Calculated properties

TASK predicts that V_O near the a-ZrO2/a-Al2O3 interface (d = 0.1 Å from interface 1 into a-Al2O3, first shell 2 Al / 1 Zr) (remark: one site in one model; a metastable level in HSE06; the same calculation in HSE06 missed its lab check) has a transition level above valence band of amorphous ZrO2 (+1/0) of 2.92 eV.
rev-vdW-DF2 predicts that an ordered monolayer of the phosphonic acid C11H23O3P (R-PO(OH)2 → RPO3H* + ½ H2, R = undec-10-enyl) on bare Al(111) surface (packing density 4.15 molecules/nm², 2 per supercell) (remark: this kind of calculation missed its lab check) has a monolayer thickness (from the uncoated surface's top atom to the molecules', not counting H) of 14.0 Å.
harmonic transition-state theory on r2SCAN+rVV10//rev-vdW-DF2 gives the splitting of surface-bound WOCl4 into adsorbed WCl4 and one oxygen adatom on the silicon-terminated (112) face of tetragonal WSi2 precovered with 5.6 iodine atoms per square nanometer (periodic surface cell of 1.24 square nanometres) (remark: the same calculation in rev-vdW-DF2 missed its lab check on clean surfaces' barriers; the layer has a lower arrangement that the search missed; the barrier may be too high, as the path starts above the reactants' lowest state; the surface itself rearranges; the layer rearranges into a higher form than its reference, and a lower one may exist; may include a further rebuilding of the surface; may be too fast, as any rise to the separated fragments isn't counted) a log10 of the reaction probability per collision from the gas (300 °C, if the layer doesn't block it) of -8.9.
rev-vdW-DF2 gives a single Fe adatom on Si(100)-(2×1), with one H on each dimer atom (including any reaction with the surface) (remark: the same calculation in r2SCAN+rVV10 missed its lab check; an atom lies within the surface; it reacts with the surface, and a lower structure may well be missing) a binding energy against the free atom (positive if bound) of 3.35 eV.
r2SCAN with semicore states gives a Ga atom (bonded to 5 O at 1.87 to 2.03 Å) in amorphous 1:4:1 indium-gallium-zinc oxide (quenched structure 8, no defects) (remark: such values missed their lab check; a learned potential made the glass) a quadrupole coupling C_Q of ⁷¹Ga of -14.4 MHz.
optB88-vdW//rev-vdW-DF2 predicts that IrCl on N-precovered Ir(111) (3.9 N/nm²) (periodic surface cell of 1.03 square nanometres) (remark: the same calculation in rev-vdW-DF2 missed its lab check on clean surfaces) has a formation energy (against Ir(s), HCl(g) and H2(g)) of 0.43 eV and a change in adsorption energy from the clean surface (positive if weaker) of 0.53 eV.
binary-encounter-Bethe (BEB) theory on G0W0 levels//ωB97X-D3(BJ) gives gaseous ZnMe2(NMe3) (name: dimethyl(trimethylamine)zinc) (remark: not checked against measurements) a total electron-impact ionization cross section at 10 eV of 0.340 Å², a total electron-impact ionization cross section at 12 eV of 0.996 Å², a total electron-impact ionization cross section at 15 eV of 2.93 Å², a total electron-impact ionization cross section at 20 eV of 7.38 Å², a total electron-impact ionization cross section at 30 eV of 14.1 Å² and a total electron-impact ionization cross section at 50 eV of 19.8 Å².
HSE06//r2SCAN+rVV10 gives the removal of one surface atom as TiF4(g) on anatase TiO2(001) fluorinated with 4.7 terminal F nm⁻², with 4.7 O nm⁻² each exchanged for 2 F (in-plane supercell area: 1.28 nm2) (remark: not checked against measurements; a rebuilt layer, which a real surface needn't reach; an upper bound) a removal energy (at the easiest site found, with any ligands taken from the surface) of 2.70 eV.